DFT results

When ScIn<sub>2</sub>N<sub>3</sub> (space group P-3m1) is calculated with GGA-PBEsol, the elastic Debye temperature is 561.5 K. We ran GGA-PBEsol on Ba<sub>2</sub>CaNbSe<sub>6</sub> (space group C2/m) and found that its elastic Debye temperature is 204.0 K. When Pd<sub>4</sub>Pt<sub>2</sub>Ge<sub>3</sub> (space group Amm2) is calculated with PET-OMat-S (machine-learned potential), the elastic Debye temperature is 230.9 K. When Li<sub>2</sub>CaTiO<sub>4</sub> (space group I-42m) is calculated with PBEsol+D3(BJ), the elastic Debye temperature is 506.7 K. We ran HSE on Pt<sub>4</sub>S<sub>7</sub>Te (space group R3m) and found that its elastic Debye temperature is 243.3 K. When Rb2NaInF6 (space group I4/m) is calculated with r²SCAN (remark: doubtful), the elastic Debye temperature is 317.0 K. We ran HSE on CsRbH<sub>2</sub> (space group R3m) and found that its elastic Debye temperature is 159.8 K. We ran optB88-vdW on Al4NP3 (space group R3m) and found that its elastic Debye temperature is 555.8 K. When Cs<sub>5</sub>H<sub>4</sub>F (space group R-3m) is calculated with GGA-PBEsol, the elastic Debye temperature is 154.0 K. We ran HSEsol on MgCdZnSe<sub>3</sub> (space group R3m) and found that its elastic Debye temperature is 227.0 K. We ran HISS on LiHf<sub>2</sub>Ti (space group P4/mmm) and found that its elastic Debye temperature is 283.4 K. When Rb<sub>2</sub>BaSrI<sub>6</sub> (space group R3) is calculated with GGA-PBEsol, the elastic Debye temperature is 87.85 K.